DFT results

When HfTi7N8 (space group Fm-3m, cubic) is calculated with DFT (r2SCAN), the mean linear expansion coefficient α at 100 K is 3.1 ×10⁻⁶ K⁻¹, the mean linear expansion coefficient α at 200 K is 6.2 ×10⁻⁶ K⁻¹, the mean linear expansion coefficient α at 300 K is 7.8 ×10⁻⁶ K⁻¹, the mean linear expansion coefficient α at 400 K is 8.7 ×10⁻⁶ K⁻¹, the mean linear expansion coefficient α at 500 K is 9.1 ×10⁻⁶ K⁻¹ and the mean linear expansion coefficient α at 700 K is 9.6 ×10⁻⁶ K⁻¹.
We ran r2SCAN+rVV10 on ScSb3Te6 (space group R-3m) and found that its mean linear expansion coefficient α at 100 K is 12.1 ×10⁻⁶ K⁻¹, its mean linear expansion coefficient α at 200 K is 13.6 ×10⁻⁶ K⁻¹, its mean linear expansion coefficient α at 300 K is 14.0 ×10⁻⁶ K⁻¹, its mean linear expansion coefficient α at 400 K is 14.1 ×10⁻⁶ K⁻¹, its mean linear expansion coefficient α at 500 K is 14.1 ×10⁻⁶ K⁻¹ and its mean linear expansion coefficient α at 700 K is 14.2 ×10⁻⁶ K⁻¹.